Calculated properties

WCo$_3$Si$_8$ in Cmmm, No. 65
functional: PET-OMat-S (machine-learned potential)
remark: without LO-TO splitting
highest zone-center phonon frequency: 372 cm-1

Ru2FeNi in C2/m, +2.4% biaxial strain in the (001) plane, other dimensions held
functional: DFT (PBEsol)
remark: doubtful
energy relative to the unstrained cell: 23.76 meV/atom

Ge$_2$SiN$_4$ in R3m, No. 160, +0.75% isotropic strain within the (0001) plane
functional: DFT (PBE)
lattice constant a: 5.800 Å
lattice constant c: 14.06 Å
density: 5.580 g/cm³
mean distance to the nearest neighbour: 1.889 Å
shortest distance from Si to its first shell of neighbours: 1.801 Å
longest distance from Si to its first shell of neighbours: 1.964 Å

NaLaZr2O6 in Cmmm
functional: DFT (PBE)
lowest optical phonon at the zone centre (negative if imaginary): -122.5 cm⁻¹

KRbSn$_2$O$_3$ in R$\bar{3}$m, No. 166, +1.6% isotropic strain within the (0001) plane
functional: PET-MAD-S 1.6 (machine-learned potential)
energy relative to the unstrained cell: 3.526 meV/atom
mean in-plane stress, positive in tension: 1.527 GPa

NaLiAs2F12 in R-3m, at 1.5 GPa
functional: DFT (PBE)
lattice constant a: 5.448 Å
lattice constant c: 27.63 Å
density: 2.861 g/cm³
mean distance to the nearest neighbour: 1.811 Å
shortest distance from F to its first shell of neighbours: 1.763 Å
longest distance from F to its first shell of neighbours: 1.766 Å

ordered Mg$_{0.25}$Zn$_{0.75}$Se in Pm$\bar{3}$m, No. 221
functional: SevenNet-l3i5 (machine-learned potential)
remark: without LO-TO splitting
highest zone-center phonon frequency: 213 cm-1

Pb$_3$HfSn$_2$O$_9$ in P4/mmm, No. 123, at 5 GPa
functional: DFT (PBE)
volume: 14 Å³/atom

Ta$_2$MnFe in P4/mmm, No. 123
functional: DFT (PBE)
density: 13.68 g/cm³
mean distance to the nearest neighbour: 2.650 Å
lattice constant a: 3.068 Å
lattice constant c: 6.098 Å
mean distance from the Ta site to its 8 nearest neighbours: 2.651 Å

ScZnTlC$_2$ in P$\bar{4}$m2, No. 115, at 15 GPa
functional: RPBE
volume: 15 Å³/atom

Ge2ZrTiO6 in Pmm2
functional: DFT (PBEsol)
mean electron effective mass: 0.44 m_e

GaP in R-3m, -1.5% biaxial strain in the (0001) plane
functional: DFT (PBEsol)
remark: doubtful
static dielectric constant: 14
observed: unstrained GaP (zincblende, F-43m): static permittivity = 11.1 (298 K)